Compound & Case & Method & Remark & Isotropic ⁷³Ge hyperfine constant [MHz] & ⁷³Ge anisotropic hf coupling A_aniso (A∥ = A_iso + 2A_aniso) [MHz] \\
\hline
diamond-cubic Ge & Al_Ge–S_Ge pair, at the measured lattice, charge 0, spin 1/2, about C3v symmetry, nucleus: Ge with 3 Ge at 2.45 to 2.46 Å and 1 S at 2.51 Å, with the most spin, mean of 3 alike & HSE06 & the cell is far too small for this state; sensitive to the k-mesh; the isotropic part lacks core polarization & -50.6 & -6.01 \\